Computed values

With rev-vdW-DF2//r2SCAN+rVV10, we obtain for the reaction C4H10N* + H2 → BuNH2 + H* at a full inhibitor layer of butylamine (bound by BuNH2 → C4H10N* + ½ H2; 6.1 per nm²) on clean W(110) (1.48 nm² cell) (remark: r2SCAN+rVV10 missed its lab check on layers' densities and losses) a reaction energy with the products still adsorbed, referenced to the separated reactants of 0.30 eV, an E(separated products) − E(separated reactants) of 0.43 eV and an energy required to desorb the gaseous product of 0.13 eV.